crystal; space group; theory; Debye temperature ΘD from the average sound velocity [K]
Ga4PAs2Sb; Pmm2, orthorhombic; PET-MAD-S 1.6 (machine-learned potential); 321.0
Al3NP2; C222, orthorhombic; PET-OMAD-S+D3(BJ) (machine-learned potential); 570.5
K2HgSiSe4; I-42m, tetragonal; vdW-DF2; 158.1
Sr2PtTeO6; C2/m, monoclinic; DFT-PBEsol; 351.5
potassium lutetium oxide (KLuO2); P63/mmc, hexagonal; DFT-PBEsol; 386.0
Sc4AsSbBi2; P2/m, monoclinic; DFT-PBEsol; 268.2
Zn3STe2; P3m1, trigonal; DFT-PBEsol; 249.7
CuAlSTe; I212121, orthorhombic; DFT-PBEsol; 294.1
zinc cadmium selenide (ZnCd4Se5); I-4, tetragonal; DFT-PBEsol; 197.4
W7Cu intermetallic; C2/m, monoclinic; DFT-PBEsol; 347.1
Zr2V2CN; P2/m, monoclinic; r2SCAN+D3(BJ); 550.2
scandium indium yttrium nitride (Sc3InYN5); Imm2, orthorhombic; PBE0; 711.9
InGaS2Se; Cm, monoclinic; DFT-PBEsol; 210.0
ruthenium tungsten oxide (RuW3O8); Immm, orthorhombic; PET-OMAD-S (machine-learned potential); 486.3
CuGePAs; R3m, rhombohedral; DFT-PBEsol; 298.8
ruthenium iridium germanide (RuIrGe2); Pmc21, orthorhombic; DFT-PBEsol; 371.2
Mg4GeS5; I4, tetragonal; DFT (r2SCAN); 515.5
cadmium zinc telluride (Cd2Zn3Te5); I-4m2, tetragonal; SOGGA; 192.6
lithium mercury iodide (Li2HgI4); P-42m, tetragonal; DFT-PBEsol; 105.0
Sn2GeSi; I212121; PET-OMAD-S (machine-learned potential); 245.3
Ba4SnSiS8; Pm; DFT-PBEsol; 210.4
In4GaP4Sb; Imm2; PET-MAD-S 1.6 (machine-learned potential); 273.7
CsMg2Cl5; C2; DFT-PBEsol; 119.4
sodium lithium beryllium arsenide (NaLiBe2As2); P-3m1, trigonal; DFT-PBEsol; 428.9